Calculated properties

binary-encounter-Bethe (BEB) theory on G0W0 levels//ωB97X-D3(BJ) run on gaseous AlI2, name: aluminium diiodide (remark: this method missed its lab check) finished: peak total electron-impact ionization cross section = 14.8 Å²
HSE06 on r2SCAN geometries run on amorphous In-Ga oxide (In:Ga = 2:1), Ga atom (neighbours O at 1.89, 1.95, 1.97 and 1.98 Å; H at 1.65 Å; nearest metal Ga at 3.10 Å; 1.65 Å from the defect) at an O vacancy holding one H (charge +1; as H on metal; the missing O was bonded to 1 In and 2 Ga; nearest metals In at 1.6 Å, Ga at 1.9 Å, Ga at 3.2 Å, In at 3.2 Å and Ga at 3.3 Å) (remark: such values missed their lab check; a learned potential made the glass; includes a lasting rearrangement of the glass; the sign means little, as η is near 1) finished: quadrupole coupling C_Q of ⁷¹Ga = 10.0 MHz, field-gradient asymmetry η = 0.96
DFT-PBEsol run on 2D SnGeSe2 (SnS prototype), top Ge+Se, bottom Sn+Se, structural relaxation initialized in a polar state (remark: not checked against measurements) finished: theoretical band gap = 0.81 eV
RPBE//rev-vdW-DF2 run on the reaction Rh(hfac)(CO)2* → Rh(hfac)(CO)* + CO* on Rh(111) precovered with 2.5 CH3 per nm², 1.57 nm² cell, hfac: hexafluoroacetylacetonate (remark: the search may have missed a lower arrangement of the layer) finished: activation barrier from the adsorbed reactant = 0.10 eV, energy of the transition state relative to the gas-phase reactant = -0.33 eV, energy of the transition state less that on the clean surface, both relative to the gas = -0.19 eV
r2SCAN molecular dynamics run on AlF3, F primary knock-on atom (PKA), 176-atom α-AlF3 supercell at 0 K, 2-fold Al-coordinated recoil atom, kicked ≈3° from a bond, in towards the neighbour, 3° to the nearest bond, 124° off the c axis, b = 0.1 Å for the Al atom 1.8 Å ahead, one trajectory, T_recoil = 56.3 eV (remark: the pseudopotentials are a few % off in the closest collision) finished: potential energy over the perfect crystal's (at 30.42 fs) = 29.05 eV, potential energy over the perfect crystal's (at 45.33 fs) = 30.54 eV, potential energy over the perfect crystal's (at 68.13 fs) = 37.44 eV, potential energy over the perfect crystal's (at 102.16 fs) = 27.66 eV, potential energy over the perfect crystal's (at 151.21 fs) = 24.94 eV, potential energy over the perfect crystal's (at 227.48 fs) = 21.54 eV
PBEsol ΔSCF on r2SCAN geometries run on monoclinic HfO2 [No. 14], La_{Hf}-W_{Hf}, charge +1, atom: O with 1 W at 1.86 Å, 1 Hf at 2.23 Å and 1 La at 2.48 Å, 1.9 Å from the defect (remark: such values missed their lab check) finished: core-level O 1s binding-energy shift (relative to the same site in the perfect crystal) = 0.74 eV, core-level O 1s binding-energy shift (relative to the mean over O's sites in the perfect crystal) = 0.50 eV
ωB97M-V/C-PCM//B3LYP-D4 run on cleavage of the Ge-H bond of Ge(SiH3)3-H (a cluster model of SiGe) by F⁻ with NH4⁺ in aqueous solution, 1 M pre-complexed etchant, +3 explicit H2O, direct reaction, no adduct formed (remark: this method missed its lab check; the change with temperature is unreliable; ωB97M-V's barriers for Ge and SiGe are far above those from measured etch rates) finished: log10 of the Eyring rate per bond in s⁻¹ (80 °C, 1 mol/L of preassociated etchant) = -11.7
r2SCAN+rVV10 with PBEsol's Born charges and ε∞ run on (In, Mo) co-doped rutile TiO2 with 2 In and 1 Mo on Ti sites in 16 formula units, minimum-energy configuration among those tried, relaxed to σ = 0, SG P1, ideal rutile axes a ≤ b, one domain, 0 K, constant strain (remark: this method missed its lab check; the rutile cell can't hold a distortion that may lower it; undoped rutile TiO2 comes out much too soft) finished: lowest principal static permittivity = 52.3, middle principal static permittivity = 116, highest principal static permittivity = 186
LDA on r2SCAN+rVV10 geometries run on free-standing (101) slab of polar orthorhombic (Pca21) ZrO2 with 8 cation layers, polar axis along c, each face with 1 extra O in peroxide form per 37 Å² surface cell (remark: not checked against measurements; includes the effect of the field from its faces' net charge; it may have no barrier to the lower form; only metastable) finished: excess energy per surface area (mean of both faces, relative to the crystal and free O2 at 0 K) = 1.929 J/m², energy relative to the bulk monoclinic (P21/c) phase and free O2 at 0 K = 598.3 meV per cation
HISS run on Si DB with Si_2O backbonding near the HfSiO4/Si(001) interface, 0.6 Å into the Si from interface 2, the lower (001) face of Si against HfSiO4, total charge +1, reaction: Si-H → bare Si + H in a nearby bond (remark: one path at one site in one model; the products have a lower arrangement; the same calculation in HSE06 missed its lab check) finished: reverse barrier = 0.59 eV
HSE06+D3(BJ)//r2SCAN+rVV10 run on a 2-atom Co cluster on β-Si3N4(10-10) with 4.5 NH2 and 4.5 NH per nm², lowest form found, unreacted with the surface (remark: the same calculation in r2SCAN+rVV10 missed its lab check; may include a change of the surface itself) finished: binding energy per atom against isolated adatoms (positive if bound) = 0.58 eV, energy to detach one atom as an isolated adatom = 1.16 eV, binding energy per atom against free atoms (positive if bound) = 1.65 eV
ωB97X-D3(BJ) run on gas-phase abstraction Ir(MeCp)(chd) + Cl → Ir(cyclo[CH2CHCHCHCHCH])(MeCp) + HCl, chd: 1,3-cyclohexadiene finished: reaction entropy at 298 K and 1 bar = 31.0 J/(mol K), zero-point contribution to the reaction enthalpy = -20.2 kJ/mol
ωB97M-V//ωB97X-D3(BJ) run on gas-phase dissociation W(CO)4(thf)⁻ → W(CO)4⁻ + THF, thf: tetrahydrofuran (remark: not checked against measurements) finished: dissociation energy at 0 K = 0.69 eV
r2SCAN+rVV10//rev-vdW-DF2 run on reaction Ru(Me-amd)2(CO)2* → Ru(Me-amd)(CO)2* + Me-amd* on Ru(10-15) precovered with 5.9 O per nm², 1.69 nm² cell, Me-amd: N,N'-dimethylacetamidinate (remark: the same calculation in rev-vdW-DF2 missed its lab check on clean surfaces' barriers; the layer rearranges into a higher form than its reference, and a lower one may exist; the search may have missed a lower arrangement of the layer) finished: activation barrier from the adsorbed reactant = 0.03 eV, energy of the transition state relative to the gas-phase reactant = -4.67 eV
LAK on r2SCAN geometries run on amorphous In2O3, O atom (bonded to 3 In; 3.02 Å from the defect) at interstitial H (charge -1; as a hydroxyl; nearest metals In at 2.3 Å, In at 2.7 Å, In at 2.7 Å, In at 2.8 Å and In at 3.1 Å) (remark: such values missed their lab check; a learned potential made the glass; it may ionize in a larger cell; metals trap two of the electrons, and in HSE06 such forms are almost never as stable as charge +1; includes a lasting rearrangement of the glass) finished: quadrupole coupling C_Q of ¹⁷O = 4.30 MHz
PBE0-D3(BJ)//ωB97X-D3(BJ) run on reactant-side complex (gas-phase protolysis, InCl2I + HI → InClI2 + HCl), spin multiplicity 1 (remark: not checked against measurements) finished: enthalpy at 298 K relative to the separated reactants = -31.1 kJ/mol
LAK on r2SCAN geometries run on amorphous GaZnO_x (Ga/Zn = 2/1), O atom (bonded to 2 Ga and 1 Zn; 2.55 Å from the defect) at an O vacancy holding two H (charge 0; as two H on metals; the missing O was bonded to 2 Ga and 2 Zn; nearest metals Ga at 2.2 Å, Ga at 2.4 Å, Zn at 2.5 Å, Zn at 2.6 Å and Ga at 3.6 Å) (remark: such values missed their lab check; a learned potential made the glass) finished: quadrupole coupling C_Q of ¹⁷O = 4.62 MHz
r2SCAN+rVV10 run on α-cristobalite SiO2(101) with 4.9 Q³ silanols/nm², C atom (in C3H9ClSbSiTe; bonded to 3 H and Si; one of 3 alike) of the adsorbed product of the step O-SbCl2* + Te(SiMe3)2 → O-SbCl(Te(SiMe3))* + SiMe3Cl (earlier: SbCl3 binds at O-H and loses Cl as HCl), adsorbed at a surface density of 0.61 × 10¹⁴ per cm² (remark: the product may have lower forms) finished: bond length C-H = 1.09 Å, bond length C-Si = 1.86 Å, height above the adsorbate-free surface's top heavy atom = 4.3 Å
HSE06 (partly with r2SCAN force constants) + T-matrix run on zinc-blende InP [No. 216], Pt_{i}, charge-neutral (remark: not checked against measurements; from a small supercell, whose images affect the defect strongly; rough, as an atom is too loosely held to be harmonic) finished: lowest resonant phonon-scattering frequency (sharp or broad, from the scattering phase shifts) = 0.67 THz
ωB97M-V//r2SCAN+rVV10 run on GaN (10-10) surface, otherwise clean, reaction H* + H* → H2(g) (recombinative desorption) at two bonded surface atoms (B-H and N-H), surface supercell of 1.32 nm² (remark: r2SCAN+rVV10 missed its lab check on barriers) finished: activation barrier = 2.19 eV, reverse barrier (from the adsorbed products) = 1.51 eV
DFT-HSE06 run on cubic diamond (C), Be_{C}-Si_{C}, charge -1, spin 1/2, about C3v symmetry, nucleus: C with 3 C at 1.51 to 1.53 Å and 1 Be at 1.61 Å, 2.51 Å from the atom with the most spin, mean of 3 alike finished: principal ¹³C hyperfine value (smallest in size) = 11.2 MHz, principal ¹³C hyperfine value (middle in size) = 11.7 MHz, principal ¹³C hyperfine value (largest in size) = 34.4 MHz, core-polarization part of the isotropic ¹³C hyperfine coupling = -7.77 MHz
DFT-HSE06 run on wurtzite GaN [P63mc], Li on Ga's site next to interstitial Be, charge +1, spin 1/2, about Cs symmetry, nucleus: N with 1 Li at 1.93 Å and 3 Ga at 1.95 to 2.03 Å, with the most spin finished: isotropic ¹⁴N hyperfine coupling a = 25.0 MHz, axial ¹⁴N hyperfine coupling b (A∥ = a + 2b) = 35.7 MHz, quadrupole coupling eQVzz/h of ¹⁴N = 4.41 MHz, field-gradient asymmetry η = 0.09, net spin on the atom (in its Voronoi cell) = 0.758 electrons, net s spin on the atom (in its PAW sphere) = 0.019 electrons
PBEsol with a finer k-mesh on r2SCAN+rVV10 geometries run on tetragonal (P4mm) PbTiO3(001) sandwiched between RuO2-terminated SrRuO3(001) electrodes under short-circuit conditions, PbO-terminated film of 17 cation planes between cubic perovskite SrRuO3 electrodes strained to fit it, abrupt single-domain, a full Ca layer substituting the film's top terminal cations, P pointing toward the top electrode (remark: the same calculation in HSE06 missed its lab check; sensitive to spin; a band edge is near the Fermi level in r2SCAN+rVV10, so carriers may spill into the film) finished: electron barrier (interface that the polarization points away from) = 0.98 eV, electron barrier (interface that the polarization points toward) = -0.11 eV, hole barrier (interface that the polarization points away from) = 0.64 eV, hole barrier (interface that the polarization points toward) = 1.73 eV
rev-vdW-DF2 run on uncovered (110) face of molybdenum, band of the antisymmetric deformation of CH3 bonded to Mo and Si (the higher in wavenumber of 2 such; 2 modes per cell) at the reacting site before the step Cl* + SiMe3* → SiMe3Cl (earlier: SiMe3Cl dissociates at its bond to Cl), simulation cell of 1.1 nm² (remark: not checked against measurements) finished: infrared intensity (per cell, field normal to the surface) = 0.5 km/mol